Computed values

According to r²SCAN, an In atom (bonded to 5 O; 3.65 Å from the defect) at an O vacancy (charge 0; the missing O was bonded to 3 In; nearest metals In at 1.9 Å, In at 2.0 Å, In at 3.0 Å, Zn at 3.3 Å and In at 3.6 Å) in InGaZnO4 in a low-density amorphous state at 4.75 g/cm³ (remark: such values missed their lab check, which had only other elements; a learned potential made the glass) has a quadrupole coupling C_Q of ¹¹⁵In of 271 MHz and a field-gradient asymmetry η of 0.49.